Calculated properties

Ba2Pd3InSn4 [P-4m2] by r2SCAN meta-GGA => Drude plasma frequency 4.34 eV, root-mean-square Fermi velocity 6.62 ×10⁵ m/s, ρ_0λ product 17.7 ×10⁻¹⁶ Ω m², lowest Drude plasma frequency 3.01 eV, max. plasma freq. 4.87 eV, resistivity scaling figure of merit ρλ for the best axis 14.1 ×10⁻¹⁶ Ω m²
Cu₂Ag₂Zn₃ [C2/m, No. 12] by r2SCAN meta-GGA => Drude plasma frequency 8.31 eV, root-mean-square Fermi velocity 11.9 ×10⁵ m/s, ρ_0λ product 8.90 ×10⁻¹⁶ Ω m², lowest Drude plasma frequency 7.55 eV, max. plasma freq. 8.88 eV, resistivity scaling figure of merit ρλ for the best axis 7.98 ×10⁻¹⁶ Ω m²